formula; space group; system; method; remark; result
α-Al2O3; R-3c; Cr on Al's site, charge +1, spin 1, about C1 symmetry, nucleus: Al with 6 O at 1.85 to 1.96 Å, 3.27 Å from the atom with the most spin; DD-PBE0 on HSE06 geometries; the isotropic part lacks core polarization; "isotropic component of the aluminum-27 hyperfine interaction 4.32 MHz; ²⁷Al anisotropic hyperfine constant b (A∥ = a + 2b) 0.83 MHz"
CdTe; F-43m; Sn on Cd's site at the Te core of the 30° Shockley partial, Burgers vector 1/6⟨112⟩, line along ⟨110⟩, glide plane (111), lowest core structure found, one defect per 18.5 Å of line; r²SCAN; this method missed its lab check in Si; segregation energy to the dislocation for charge state 0, sign chosen so that positive means attraction 0.45 eV